- Co2SrSi2 [Fddd]: r²SCAN resistivity–mean free path product along the worst axis 23.8 ×10⁻¹⁶ Ω m²
- ordered LaTe0.2S0.8 [Immm]: r²SCAN+rVV10 resistivity–mean free path product along the worst axis 16.7 ×10⁻¹⁶ Ω m²
- Co8NbY3 [R3m]: r²SCAN resistivity–mean free path product along the worst axis 22.1 ×10⁻¹⁶ Ω m², degree of transport spin polarisation 21 %
- GaZn2CuSr [Imm2]: r²SCAN resistivity–mean free path product along the worst axis 17.3 ×10⁻¹⁶ Ω m²
- PdTi2Sb [P4/mmm]: r²SCAN resistivity–mean free path product along the worst axis 112 ×10⁻¹⁶ Ω m²
- AuLa3Ge3 [Imm2]: r²SCAN resistivity–mean free path product along the worst axis 378 ×10⁻¹⁶ Ω m²
- Zn5CuY6 [Immm]: r²SCAN resistivity–mean free path product along the worst axis 15.2 ×10⁻¹⁶ Ω m²
- Gd2Co2Br [P-6m2]: r²SCAN resistivity–mean free path product along the worst axis 48.7 ×10⁻¹⁶ Ω m², degree of transport spin polarisation -24 %
- Zn2Pt8Ti [C2/m]: r²SCAN resistivity–mean free path product along the worst axis 16.7 ×10⁻¹⁶ Ω m²
- Pt6Fe5V [Cmmm]: r²SCAN resistivity–mean free path product along the worst axis 15.7 ×10⁻¹⁶ Ω m², degree of transport spin polarisation 30 %
- Ag8P [I4/mmm]: r²SCAN resistivity–mean free path product along the worst axis 17.4 ×10⁻¹⁶ Ω m²
- AuCoHf4P2 [Pm]: r²SCAN resistivity–mean free path product along the worst axis 90.2 ×10⁻¹⁶ Ω m²
- BiGaMg14 [P-6m2]: r²SCAN resistivity–mean free path product along the worst axis 18.8 ×10⁻¹⁶ Ω m²
- Y4GeSb2Te [P2/m]: r²SCAN+rVV10 resistivity–mean free path product along the worst axis 76.9 ×10⁻¹⁶ Ω m²
- Zn9Cu4Sr [I4/mcm]: r²SCAN resistivity–mean free path product along the worst axis 14.9 ×10⁻¹⁶ Ω m²
- RhSr6Sb2 [P-62m]: r²SCAN+rVV10 resistivity–mean free path product along the worst axis 190 ×10⁻¹⁶ Ω m²
- Ga9Cu2Mg3 [Immm]: r²SCAN resistivity–mean free path product along the worst axis 17.6 ×10⁻¹⁶ Ω m²
- Mo2Fe3Ge [R-3m]: r²SCAN resistivity–mean free path product along the worst axis 16.6 ×10⁻¹⁶ Ω m², degree of transport spin polarisation 17 %
- RhHfSi2 [Pnma]: r²SCAN resistivity–mean free path product along the worst axis 43.3 ×10⁻¹⁶ Ω m²
- PtNa3H4 [Cmcm]: r²SCAN resistivity–mean free path product along the worst axis 133 ×10⁻¹⁶ Ω m²
- SnCo2Sc8 [C2/m]: r²SCAN resistivity–mean free path product along the worst axis 74.6 ×10⁻¹⁶ Ω m²
- AgPd7As2 [I4/mmm]: r²SCAN resistivity–mean free path product along the worst axis 17.2 ×10⁻¹⁶ Ω m²
- Fe9ZrMg2 [R-3m]: r²SCAN resistivity–mean free path product along the worst axis 17.4 ×10⁻¹⁶ Ω m², degree of transport spin polarisation 62 %
- Zr3CoRu2 [P4/mmm]: r²SCAN resistivity–mean free path product along the worst axis 15.3 ×10⁻¹⁶ Ω m², degree of transport spin polarisation 7 %